First-principles data

- V3Sn [P4/mmm], arsenic-for-tin substitution, 1 out of 8: PET-MAD-S 1.6 (machine-learned potential) substitutional energy -1.0 eV
- BaSrPtZn [R3m], potassium-for-strontium substitution, 1 out of 7: GGA-PBEsol substitutional energy 0.9 eV
- Ru3CuAl4 [Pmmm], gallium-for-aluminum substitution (next to 6 Al and 8 Ru), 1 out of 16: HSE06 hybrid DFT substitutional energy 0.8 eV
- Li3SrTa4O12 [Im-3], zinc-for-lithium substitution, 1 out of 6: r2SCAN+D3(BJ)-ATM substitutional energy 3.5 eV
- Sc4Ir2PdZn [R-3m], gallium-for-zinc substitution, 1 out of 4: r2SCAN+SOC substitutional energy -0.2 eV
- Ca5Bi3O [Fmmm], W substituting for Bi (9-fold site), 1 in 12: r2SCAN meta-GGA substitutional energy 7.5 eV
- NbNi9Si2 [P4/mmm], Ge substituting for Si, 1 in 8: N12 substitutional energy 0.6 eV
- zinc-blende HgSe [F-43m], manganese-for-mercury substitution, 1 out of 16: r2SCAN+rVV10 substitutional energy -1.3 eV
- Ti4Pt3NiGe4 [R3m], cobalt-for-nickel substitution, 1 out of 4: MACE-MPA-0 (machine-learned potential) substitutional energy -0.2 eV
- Sn5BiSb4 [Fmmm], In substituting for Sn (next to 1 Bi and 5 Sb), 1 in 15: DFT-LDA (remark: doubtful: it includes the strain energy of another functional's geometry) substitutional energy 0.0 eV
- ordered Sn0.2Ge0.6Si0.2 [Cm], phosphorus-for-germanium substitution (site 1 of 6), 1 out of 18: r2SCAN+D3(BJ)-ATM (remark: doubtful) substitutional energy 0.5 eV
- ordered Hf0.8Zr0.2SSe [Cm], bismuth-for-selenium substitution (site 5 of 5), 1 out of 10: PET-MAD-S 1.6+D3(BJ) (machine-learned potential) substitutional energy 2.9 eV
- PtNi2Cu5 [Pbam], silver-for-nickel substitution, 1 out of 8: TM (remark: doubtful: it includes the strain energy of another functional's geometry) substitutional energy 0.4 eV
- CrB-type NbB, zinc-for-niobium substitution, 1 out of 14: r2SCAN+SOC (remark: doubtful: it includes the strain energy of another functional's geometry) substitutional energy 3.3 eV
- Cd7S5Se2 [I-4m2], Sb substituting for Se, 1 in 4: vdW-DF2 (remark: doubtful: it includes the strain energy of another functional's geometry) substitutional energy 1.9 eV
- Al3N2As [P63mc], magnesium-for-aluminum substitution (next to 4 N), 1 out of 24: LDA+SOC substitutional energy -0.9 eV
- Ta2Se [P4/nmm], ruthenium-for-tantalum substitution (13-fold site), 1 out of 16: r2SCAN+rVV10+SOC substitutional energy 0.6 eV
- Sn3O4 [P21/c], silver-for-tin substitution (3-fold site), 1 out of 12: r2SCAN+rVV10 substitutional energy 3.5 eV
- PdNb2S6 [C2/m], tungsten-for-niobium substitution, 1 out of 6: DFT-LDA (remark: doubtful: it includes the strain energy of another functional's geometry) substitutional energy 1.3 eV
- MgCd6Te7 [Cm], Zn substituting for Cd (site 3 of 3), 1 in 12: PBEsol+D3(BJ) (remark: doubtful: it includes the strain energy of another functional's geometry) substitutional energy 0.1 eV
- CaRhAl5 [P4/mmm], Pb substituting for Al (12-fold site), 1 in 20: DFT-LDA substitutional energy 0.1 eV
- Rh2Cu5 [P-1], gold-for-copper substitution (next to 8 Cu and 4 Rh), 1 out of 20: r2SCAN+SOC (remark: doubtful: it includes the strain energy of another functional's geometry) substitutional energy 0.1 eV
- antiperovskite Sr3NBi, arsenic-for-nitrogen substitution, 1 out of 7: r2SCAN+rVV10 substitutional energy 0.5 eV
- 6R-TaSe2 [R3m], titanium-for-tantalum substitution (site 1 of 2), 1 out of 8: optB88-vdW (remark: doubtful: it includes the strain energy of another functional's geometry) substitutional energy -1.1 eV